| crystal | system | method | remark | greatest force pulling the departing fragment back [eV/Å] | rise of the departing fragment at the greatest force [Å] |
|---|---|---|---|---|---|
| rearranged form of amorphous HfO2 with F, then modified (added HF: 1.7 per nm²) | recoil ejection of HfF from the surface, single trajectory, 12.23 eV kick to the whole HfF group along the outward normal (4 Hf-F and 1 Hf-O surface bonds, Hf 1.84 Å below the topmost atom), 1.19 nm² cell at 0 K, fragment taken as the kicked atoms with the ligands they carried, less any lost on the way | r2SCAN molecular dynamics | may be off, as the trajectory didn't conserve energy well; a learned potential made the glass | 8.60 | 1.01 |